Calculated properties

Calculations on Mg2Sb (space group Fm-3m, no. 225) with PBEsol yield a lowest zone-centre optic mode frequency (negative when imaginary) of 168.2 cm⁻¹.
With PET-OMAD-S (machine-learned potential), we obtain for Cu3CSe (space group Pmmm, no. 47) a cell volume per atom of 13.2 A^3/atom.
Calculations on ZnSiN2 (space group R3m) (+1.6% biaxial strain in the (0001) plane) with PBEsol yield a cell volume per atom of 10.8 A^3/atom.
Calculations on ScSb3Se2Te4 (space group R3m) with PBE+D3(BJ) yield a formation energy per atom of -0.42 eV/atom.
With LDA, we obtain for ordered Si0.5Sn0.5 (space group I-4m2, no. 119) (at a pressure of 4 GPa) a density of states within about 0.2 eV of the Fermi energy of 0.397 states/eV per atom and a mean Fermi velocity ⟨v_F⟩ of 12.51 10⁵ m/s.
With BLYP, we obtain for a sheet of C (remark: without LO-TO splitting) a highest phonon wavenumber at q = 0 (without LO–TO splitting) of 1523 cm⁻¹.
Calculations on Nb3MoO8 (space group C222, no. 21) (uniaxial strain ε = +0.75% along [001]) with PBEsol yield a density of states within about 0.4 eV of the Fermi energy of 0.168 states/eV per atom, a strain energy of 0.416 meV per atom and a uniaxial stress σ (positive in tension) of 1.751 GPa.
With LDA, we obtain for TaNbSe3 (space group P21/m, no. 11) (at a pressure of 4 GPa) a density of states within about 0.2 eV of the Fermi energy of 0.414 states/eV per atom.
Calculations on ordered PdHg0.5Mg0.5O2 (space group C2/m, no. 12) with MACE-MPA-0 (machine-learned potential) yield a lowest zone-centre optic mode frequency (negative when imaginary) of 66.37 cm⁻¹.
Calculations on CsO3Cl (space group Pnma, no. 62) (+3.6% (001) biaxial strain, out-of-plane dimension fixed) with r2SCAN yield a mean nearest-neighbour (NN) spacing of 1.828 angstrom, a minimum first-shell coordination distance d_min of Cs of 3.180 angstrom and a longest Cs bond length in the first coordination shell of 3.445 angstrom.
Calculations on rock-salt InN with PW91 (remark: doubtful) yield a density of states within about 0.2 eV of the Fermi energy of 0.016 states/eV per atom.
With LDA, we obtain for ordered TiSi0.625Ge0.375 (space group Pm, no. 6) ((001) biaxial strain, ε = +2%) a calculated energy gap of 0.00 eV.
With PBE, we obtain for SrGeO3 (space group R32, no. 155) a lattice parameter a of 5.758 angstrom, a lattice parameter c of 13.77 angstrom, a calculated density of 5.249 g/cm3 and a mean nearest-neighbour (NN) spacing of 2.053 angstrom. As measured, SrGeO3 (triclinic, P-1) has a density of 4.47 g/cm³ (direct density measurement).
With LDA, we obtain for ordered In0.5Ga0.5N (space group P3m1, no. 156) (remark: without LO-TO splitting) a highest phonon wavenumber at q = 0 (without LO–TO splitting) of 668 cm⁻¹.
With PBE, we obtain for WZrC2 (space group P3m1, no. 156) (remark: doubtful: it includes the strain energy of another functional's geometry) a formation energy per atom of -0.05 eV/atom.
With TPSS, we obtain for Ta2Nb2MoRuN6 (space group P-6, no. 174) (remark: doubtful: it includes the strain energy of another functional's geometry) a formation energy per atom of -0.58 eV/atom.